Simulation summary

r2SCAN+rVV10 predicts that the reaction Ga-O + NH3 → Ga-NH2 + H-O of one molecule with one Ga-O bond in amorphous InGaZnO₄ network (in the product, attacked Ga[4O] on a representative 1.84 Å bond, leaving O[2Ga, 1Zn] at 115° and 122° to the bond) (remark: a learned potential made the glass; other bonds change too; the attacked bond doesn't fully break) has a Bader charge on Ga at the site of attack of 1.92 e, an AIM charge on the departing oxygen atom of -1.32 e, a QTAIM charge of the molecule's N atom of -1.40 e and a Bader charge on the transferred H atom of 0.64 e.